Computed values

DFT (r2SCAN) gives SnSi3O8 (space group Immm) a cell volume per atom of 8.9 Å3/atom.
rVV10 gives neutral Sn on the Ge site (site 1 of 4) in SnGe4SeTe4 (space group Cm) (30-atom cell, chemical potentials of the pure elements) an E_form of -0.32 eV.
DFT (PBE) gives WMoCSi (space group Pmm2) (biaxially strained by +0.5% in the ordered crystal's own (100) plane) a cell length a of 2.934 Å, a lattice parameter b of 3.075 Å and a lattice parameter c of 5.801 Å.
hybrid DFT (HSE06) gives the (11-20) 2H-zinc sulfide surface (3.8 Å thick film) a CBM depth below vacuum of 2.68 eV. In the lab, ZnS (phase not stated) shows an electron affinity of 3.9 eV (300 K).
r2SCAN+rVV10 predicts that Cd2HgZn2S5 (space group R3m) (remark: doubtful: it includes the strain energy of another functional's geometry) has a heat of formation of -0.76 eV per atom.
RPBE predicts that the (100) Nb2VN3 surface (space group Pmn21) (5.8 Å thick film) has a calculated bandgap of 0.00 eV.
DFT (PBEsol) gives a neutral H interstitial in Ge3Si (space group P-1) (calculated in a cell of 32 atoms) a maximum host-atom displacement of 0.491 Å.
SevenNet-l3i5 (machine-learned potential) gives the (11-20) TaWN2 surface (space group P3m1) (4.5 Å thick film) a surface energy per unit area of 1.08 J m⁻².
PET-OMat-S+D3(BJ) (machine-learned potential) predicts that InAlTe2 (space group P-6m2) has a bulk modulus of 26 GPa.
DFT (PBEsol) gives a neutral Pd monovacancy (site 1 of 2) in TiNi3-type ThPd3 (32-atom cell, Pd-rich growth conditions) an E_form of 1.98 eV.
MACE-MPA-0 (machine-learned potential) predicts that O substituting for N (site 4 of 4) in GeSi2N4 (space group P21/m) (1 in 16) has an energy of substitution of -1.90 eV.
PW91 gives rhombohedral Sb (space group R-3m) (remark: doubtful) a DOS within ~0.2 eV of EF of 0.063 states/eV per atom.
HSE06@PBE predicts that a neutral S vacancy (next to 5 Bi and 1 Sb) in a sheet of Bi3SbS3Te3 (20-atom cell) (remark: doubtful) has a CBM depth below vacuum of 4.31 eV.
DFT (r2SCAN) gives a La-for-Ba substitution in frankdicksonite (barium fluoride) (substitution level 1/8) a calculated widest DOS gap near the Fermi level EF of 6.917 eV and a calculated E_LUMO − E_HOMO of 0.000 eV. When undoped BaF2 (Fm-3m) is measured, the band gap is 10.5 eV.
MACE-MPA-0 (machine-learned potential) predicts that a neutral Si monovacancy in β-lutetium pyrosilicate (33-atom cell, chemical potentials of the pure elements) has an E_form of 15.27 eV.
MACE-MPA-0 (machine-learned potential) predicts that VPtNi (space group Imm2) (remark: without LO-TO splitting) has a highest-frequency Γ mode without LO–TO splitting of 220 cm-1.
DFT (PBEsol) predicts that Cs2LiGaHF5 (space group Cm) (remark: doubtful) has a hole eff. mass (directional harmonic avg.) of 7.550 m₀.
DFT (PBE) predicts that Zr4CAs4 (space group I4/mmm) (remark: doubtful: it includes the strain energy of another functional's geometry) has a heat of formation of -0.40 eV per atom.
DFT (PBE) predicts that a (10-10)-oriented slab of titanium monosulfide (around 8 angstroms thick, outermost sulfur swapped out for selenium) has a DOS within ~0.2 eV of EF of 0.913 states/eV per atom, a degree of spin polarisation around EF of 20.05 % and a largest atomic spin magnetic moment of 0.574 μ_B.
DFT (PBEsol) gives the (110) β-silicon carbide surface (H-terminated 13.9 Å slab) a distance between the slab's top and bottom atomic planes, not counting H of 12.30 Å and a closest contact distance among atoms other than hydrogen of 1.868 Å.
DFT (r2SCAN) predicts that a Sb-for-P substitution in antifluorite diiridium phosphide (substitution level 1/8) has an energy of substitution of 2.37 eV.
PET-OMat-S (machine-learned potential) gives Ge2STe (space group Cm) a heat of formation of -0.14 eV per atom.
PBE0@PBE gives the (11-20) Zn2SSe surface (space group R3m) (3.9 Å thick film) a CBM depth below vacuum of 2.64 eV.
PW91 gives HfSnGe3SiN8 (space group Pm) (remark: doubtful: it includes the strain energy of another functional's geometry) a mixing energy relative to Sn2Ge3SiN8 and Hf2Ge3SiN8 in the Pm structure of 1.678 meV atom⁻¹.
revPBE gives a (101)-oriented slab of titanium hydride (around 8 angstroms thick, outermost hydrogen swapped out for fluorine) a calculated bandgap of 0.00 eV.
DFT (PBEsol) gives the (001) PdNiSi2 surface (space group P21) (4.6 Å thick film) a mean NN distance of 2.382 Å, a separation of the film's two opposite outermost atomic planes of 2.615 Å and a closest atom–atom distance of 2.359 Å.
DFT (PBEsol) gives a (10-10)-oriented slab of niobium nitride (around 8 angstroms thick, outermost niobium swapped out for tantalum) a work function of 4.05 eV.
DFT (r2SCAN) gives Nb2Cr2CN (space group P4mm) a DOS within ~0.2 eV of EF of 0.408 states/eV per atom.
DFT (PBE) gives SnGeSi (space group Ima2) a calculated bandgap of 0.00 eV.
optB88-vdW gives a neutral Hf monovacancy in TaHfC2 (space group P-6m2) (32-atom cell, chemical potentials of the pure elements) (remark: doubtful: it includes the strain energy of another functional's geometry) an E_form of 6.53 eV.
DFT (PBEsol) gives a Si-for-Ga substitution in InGa2P3 (space group I-4m2) (substitution level 1/10) a cell length a of 3.954 Å, a lattice parameter c of 16.68 Å, a doped-site bond distance d_avg, averaged over the 4 nearest neighbours of 2.293 Å and a relative change in mean atomic volume of -0.146 %.
DFT (r2SCAN) predicts that a freestanding sheet of 3R-gallium selenide (1 ML) has a VBM depth below vacuum of 6.13 eV. In the lab, GaSe (phase not stated) shows an ionisation energy of 5.4 eV.